Computed values

formula	case	method	remark	total binding energy with respect to 2 isolated F atoms (positive = stable), with the charge state held at +1 [eV]	E_bind (positive = bound) referenced to 2 F atoms in vacuum, EF = EV of GaAs [eV]	binding energy vs. 2 free F atoms (bound if > 0), Fermi energy at the centre of the GaAs gap [eV]
As vacancy with 2 added F near the interface of Al2O3 on Ga-terminated GaAs(001)	1.7 Å from interface 1 into the GaAs, whose upper (001) face is cation-terminated and abuts Al2O3	hybrid DFT (HSE06)	one site in one model; the defect moves or rebonds away from this site; includes a wider rearrangement of the stack; a lower state of another sort isn't counted; not checked against measurements	9.60	9.60	9.60